Calculated properties

* Sc3AlN4 (P3m1, #156): r²SCAN (remark: the magnetic order is undecided) net magnetization 0.0 Bohr magnetons per atom